Simulation summary

compound	case	functional	remark	result
adsorbate-free TiN(100) versus a-Si3N4 with coverages of 4.3 NH2 nm⁻² and 4.3 NH nm⁻²	initial uptake of RuO4 after the inhibitor thiophene (100 Pa; a layer with a one-molecule gap in each cell wherever it stays), precursor at 10 Pa	transition-state theory on optB88-vdW//r2SCAN+rVV10 (no better than guessing on published processes)	r2SCAN+rVV10 missed its lab check on sticking probabilities; first steps on ideal surfaces, not a film's selectivity; one patch of a glass that a learned potential made; the limits are for a further step that takes 1 s or no time; the slab has a lower form; this approach missed its lab check on selectivity	lower limit of log10 of the uptake rate on TiN(100) over that on Si3N4 at 350 °C 6.7; upper limit of the base-10 logarithm of the uptake rate on TiN(100) relative to Si3N4 at 350 °C 8.4
breaking of the Y-O bond in a cluster model of Y2O3, YF2(H2O)-OY(OH)2(H2O), on reaction with HCl in the aqueous phase	3 further explicit waters, etchant at 1 mol/L, its parts already together, a path on which the metal first binds the new group	ωB97M-V/C-PCM//B3LYP-D4	this method missed its lab check; the change with temperature is unreliable; rough, as its top isn't a saddle; the metal has fewer neighbors than in many solids, so may react far more easily than its film; the metal may hold too few waters; ωB97M-V's barriers on metals are below measured ones; forms with a further bridge, which can be much lower, were left out	log10 of the Eyring rate constant per bond (s⁻¹) at 80 °C and 1 M preassociated etchant 2.0
amorphous multicomponent oxide with In, Ga and Zn cations in a mole ratio of 3:1:2	Zn atom (neighbours O at 1.87, 1.92, 2.00 and 2.02 Å; nearest metal Zn at 2.86 Å; 2.52 Å from the defect) at interstitial H (charge +1; as a hydroxyl; nearest metals Zn at 2.5 Å, In at 2.5 Å, Zn at 2.7 Å, In at 2.8 Å and Ga at 3.5 Å)	HSE06 ΔSCF on r2SCAN geometries	not checked against measurements; a learned potential made the glass; includes a lasting rearrangement of the glass; without the cell's charged background, about 0.2 eV higher per unit of positive charge	Zn 2p core-level binding energy shift relative to the Zn average in the defect-free film 0.49 eV
amorphous HfO2 surface with an OH density of 6.7 nm⁻²	reaction O-H* + Hf(NMe2)4 → O-Hf(NMe2)3* + HNMe2 (Hf(NMe2)4 = tetrakis(dimethylamido)hafnium) at a full inhibitor layer of 1,2,4-triazole (bound by triazole + OH* → C2H2N3* + H2O; 4.2 per nm²), less one molecule per cell,, 1.19 nm² cell, gas at 10 Pa	transition-state theory on rev-vdW-DF2//r2SCAN+rVV10	not checked against measurements; from a constrained structure, not a true saddle; one patch of a glass that a learned potential made; the top may be a constrained point on the way into the layer; with estimated vibrations	Arrhenius activation energy at 250 °C, relative to the adsorbed state 0.62 eV; log10 k_fwd (k_fwd in s⁻¹, adsorbed reactant) at 250 °C 7.1; log10 of the reverse rate constant in s⁻¹ at 250 °C 3.4; log10 γ (γ = reaction probability per collision) at 250 °C -9.7